DFT results

- gaseous AlOF2, name: difluorooxoaluminium: ωB97M-V without VV10//ωB97X-D3(BJ) (remark: not checked against measurements) isotropic static electronic polarizability 3.56 Å3